Simulation summary

| Compound | Symmetry | Case | Method | Theoretical band gap [eV] |
|---|---|---|---|---|
| RhPt | R-3m | - | HSE06 | 0.0 |
| ordered Ga0.5Al0.5Se0.5S0.5 | P3m1 | -1% biaxial strain in the (0001) plane | DD-r2SCANH | 2.5 |
| bismuth oxysulphide (Bi2O2S) | Pnnm | - | PBE0 | 2.2 |
| HgRh2O4 | Fd-3m | - | AM05 | 0.5 |
| CaB2HfO6 | R-3c | -3.6% biaxial strain in the (0001) plane | r2SCAN | 5.6 |
| Sr2Y2AgAuSe6 | Amm2 | - | LDA (VWN) | 1.3 |
| LaY3 | P-6m2 | - | PBEsol | 0.0 |
| ordered Cs0.5Rb0.5AlS2 | C2 | -1% uniaxial strain along [010] | HSE06 | 4.5 |